DFT results

With TM, we obtain for Hf2PdN in R-3m, No. 166 a mean atomic volume of 15.0 A^3/atom.
Calculations on TaRuIrAl in Pmmm, No. 47 with r2SCAN yield a mean atomic volume of 14.8 A^3/atom.